First-principles data

Q: What does HSE06-D3(BJ)//r2SCAN+rVV10 with a CCSD(T) cluster correction give for the etch step (*Si)GeH2(OH) + H(g) → *Si• + GeH3(OH)(g) (H• breaking the last Ge-Si back bond, from the Ge side) on Si(111) surface with each topmost Si atom bonded to one H atom (lateral cell size: 1.15 nm²) (remark: not checked against measurements)?
A: The adsorption energy before reaction (negative if bound) is -0.01 eV, the reaction energy (from the separated reactants to the separated products) is -0.76 eV, the reaction energy (from the separated reactants to the adsorbed products, before desorption) is -1.04 eV and the desorption energy of the gaseous product is 0.28 eV.

Q: What does HSE06-D3(BJ)//r2SCAN+rVV10 give for the reaction Si-N-H* + TaCl5 → Si-N-TaCl4* + HCl (next cycle's ligand exchange; following N-H* + SiCl4 → N-SiCl3* + HCl and then N-SiCl3* + NH3 → N-SiCl2(NH2)* + HCl and then N-SiCl2(NH2)* + NH3 → N-SiCl(NH2)2* + HCl and then N-SiCl(NH2)2* + NH3 → N-Si(NH2)3* + HCl; the grafted Si is bonded to one NH of the surface) on β-Si3N4(0001) with 6.0 NH2 and 6.0 NH per nm² (1.50 nm² cell) (remark: not checked against measurements)?
A: The adsorption energy before reaction (negative if bound) is -1.92 eV, the reaction energy (from the separated reactants to the separated products) is -0.80 eV, the reaction energy (from the separated reactants to the separated products, at the best site found) is -0.96 eV, the reaction energy (from the separated reactants to the adsorbed products, before desorption) is -1.17 eV and the desorption energy of the gaseous product is 0.37 eV.

Task: estimate the ωB97M-V//r2SCAN+rVV10 result for the reaction GeH4(g) + H* → GeH3* + H2(g) (exchange with a surface group; the molecule's Ge atom gives one of its own H atoms to the leaving group, and takes the surface's) at a surface Sn atom next to Ge on Ge(001)-(2×1)-H surface (2.56 nm² simulation cell) (remark: not checked against measurements).
Answer: adsorption energy before reaction (negative if bound) -0.28 eV and reaction energy (from the separated reactants to the separated products, at the best site found) -0.48 eV

Task: estimate the rev-vdW-DF2//r2SCAN+rVV10 result for the reaction Ge-H* + GaMe3 → Ge-Me* + GaHMe2 (ligand's swap with surface hydrogen) on Ge(100)-(2×1), with one H on each dimer atom (1.28 nm² cell) (remark: not checked against measurements).
Answer: adsorption energy before reaction (negative if bound) -0.45 eV, reaction energy (from the separated reactants to the separated products) 0.00 eV, reaction energy (from the separated reactants to the adsorbed products, before desorption) -0.39 eV and desorption energy of the gaseous product 0.39 eV

Q: What does RPBE//r2SCAN+rVV10 give for the reaction O-SnMe(NMe2)2* + NH3 → O-SnMe(NH2)(NMe2)* + HNMe2 (co-reactant's ligand exchange; following O-H* + SnMe(NMe2)3 → O-SnMe(NMe2)2* + HNMe2; the grafted Sn is bonded to one O of the surface) on α-cristobalite SiO2(101) with a single-silanol surface concentration of 4.9 × 10¹⁴ cm⁻² (computational cell spanning 1.63 nm^2) (remark: not checked against measurements)?
A: The adsorption energy before reaction (negative if bound) is -0.36 eV, the reaction energy (from the separated reactants to the separated products) is -0.29 eV, the reaction energy (from the separated reactants to the separated products, at the best site found) is -0.33 eV, the reaction energy (from the separated reactants to the adsorbed products, before desorption) is -0.11 eV and the desorption energy of the gaseous product is -0.18 eV.

Task: estimate the rev-vdW-DF2//r2SCAN+rVV10 result for the ligand transfer F* + SiF2Cl2 → Cl* + SiF3Cl, which hands Cl to a top Hf atom (originally bonded to 5 F and 3 O) on fluorinated (-111) surface of monoclinic HfO2 with 18.3 F atoms per nm² (in-plane supercell area: 1.31 nm2) (remark: not checked against measurements; the starting site has a lower form; the surface is metastable, as it has a lower form).
Answer: adsorption energy before reaction (negative if bound) -0.35 eV, reaction energy (from the separated reactants to the adsorbed products, before desorption) 0.15 eV and reaction energy (from the separated reactants to the separated products, in the surface's lowest form found) -0.09 eV

Q: What does r2SCAN+rVV10 give for the reaction O-H* + Si2Cl6 → O-Si(SiCl3)Cl2* + HCl (first ligand exchange; SiCl3 = trichlorosilyl) on GaN(0001):OH/H2O (3:1 over the surface Ga atoms) (1.05 nm² simulation cell) (remark: not checked against measurements; a more strongly bound state lies off this path; other bonds change too; the polar slab has an unscreened field)?
A: The adsorption energy before reaction (negative if bound) is -0.65 eV.

Q: What does ωB97M-V//r2SCAN+rVV10 give for the reaction PH3(g) → PH2* + H* (dissociative adsorption; PH2 goes to the In atom and H to the Sb atom) at two bonded surface atoms (bare In and bare Sb) on clean InSb(110) (1.80 nm² cell) (remark: not checked against measurements)?
A: The adsorption energy before reaction (negative if bound) is -0.67 eV and the reaction energy (from the separated reactants to the product) is -0.27 eV.

Task: estimate the rev-vdW-DF2//r2SCAN+rVV10 result for the ligand transfer F* + Zn(CH3)2 → CH3* + ZnF(CH3), which hands CH3 to a top Hf atom (originally bonded to 6 F) on (100) surface of HfF4 (in-plane supercell area: 1.52 nm2) (remark: not checked against measurements).
Answer: adsorption energy before reaction (negative if bound) -0.58 eV, reaction energy (from the separated reactants to the separated products) 1.17 eV, reaction energy (from the separated reactants to the adsorbed products, before desorption) -0.41 eV and desorption energy of the gaseous product 1.57 eV

Task: estimate the HSE06-D3(BJ)//r2SCAN+rVV10 result for the etch step (*Si)SiCl3 + Cl(g) → *Si• + SiCl4(g) (Cl• breaking the last Si-Si back bond; once the site has reacted with 2 Cl2) on Cl-terminated Si0.5Ge0.5(100)-(2×1) surface with one Cl per dimer atom (site with one Si initially bonded to three Cl (2.05, 2.06, 2.06 Å) and one Si (2.46 Å), cell area 1.22 nm²) (remark: not checked against measurements; includes the strain of a crowded layer; one random arrangement of the alloy; without the halogen atom's spin-orbit coupling).
Answer: adsorption energy before reaction (negative if bound) -0.30 eV, reaction energy (from the separated reactants to the separated products) -3.71 eV and reaction energy (from the separated reactants to the adsorbed products, before desorption) -4.12 eV

Q: What does HSE06-D3(BJ)//r2SCAN+rVV10 give for the etch step (*NH)(*O)SiF2 + H2O(g) → (*NH)SiF2(OH) + *OH (H2O breaking the Si-O back bond; once the site has reacted with 1 HF) on non-crystalline Si2N2O with functional groups at areal densities of 1.7 nm⁻² (NH2), 3.4 nm⁻² (OH) and 3.4 nm⁻² (NH) (reacting Si with initial Si–F 1.58, 1.60 Å, Si–O 1.62 Å and Si–N 1.68 Å, 1.62 Å bond cleaved, 1.18 nm² supercell) (remark: not checked against measurements; one patch of a glass that a learned potential made; one site of one small amorphous model; the surface is metastable, as it has a lower form)?
A: The adsorption energy before reaction (negative if bound) is -0.66 eV.

Q: What does HSE06-D3(BJ)//r2SCAN+rVV10 give for the reaction O-InEt2* + H2O → O-InEt(OH)* + C2H6 (co-reactant's ligand exchange; following O-H* + InEt3 → O-InEt2* + C2H6; the grafted In is bonded to two O of the surface) on amorphous InGaZnO4 with a surface OH density of 6.9 nm⁻² (computational cell spanning 1.16 nm^2) (remark: not checked against measurements; one patch of a glass that a learned potential made)?
A: The adsorption energy before reaction (negative if bound) is -0.80 eV and the reaction energy (from the separated reactants to the separated products, at the best site found) is -0.98 eV.

Q: What does ωB97M-V//r2SCAN+rVV10 give for the ligand transfer F* + AlCl(CH3)2 → Cl* + AlF(CH3)2, which hands Cl to a top Al atom (originally bonded to 6 F; already with 2 Cl in place of as many F) on six-coordinate site of α-AlF3(01-12) (in-plane supercell area: 1.92 nm2) (remark: not checked against measurements)?
A: The adsorption energy before reaction (negative if bound) is -2.23 eV.

Q: What does rev-vdW-DF2//r2SCAN+rVV10 give for the etch step *GeF + HCl(g) → *GeF-Cl + H (on 1 O) (HCl splitting its H-Cl bond) on fluorinated rutile GeO2(110) (5.6 nm⁻² terminal F, 5.6 nm⁻² bridging F) (lateral cell size: 1.07 nm²) (remark: not checked against measurements; sensitive to the slab's thickness)?
A: The adsorption energy before reaction (negative if bound) is -0.23 eV.

Task: estimate the r2SCAN+rVV10 result for the ligand transfer O* + CCl4 → O-CCl3* + Cl*, which hands Cl to a top Sc atom (originally bonded to 5 O) on pristine bixbyite Sc2O3(111) surface (in-plane supercell area: 1.67 nm2) (remark: not checked against measurements).
Answer: adsorption energy before reaction (negative if bound) -0.94 eV

Q: What does RPBE//r2SCAN+rVV10 give for the reaction GeH4(g) → GeH3* + H* (dissociative adsorption) at the two atoms of one dimer (bare As and bare As) on clean GaAs(001) with the c(4×4)β reconstruction (middle dimer of the dimer group, 1.28 nm² slab cell) (remark: not checked against measurements)?
A: The adsorption energy before reaction (negative if bound) is 0.18 eV.